Compound, Functional, Sn-C distance (centre to ligand) [Å], Sn-Cl distance (centre to ligand) [Å], Intrinsic atomic orbital charge on the central Sn [e], Bader charge on the central Sn [e]
gaseous SnMe3Cl, PBE0-D3(BJ), 2.134, 2.362, 1.25, 1.70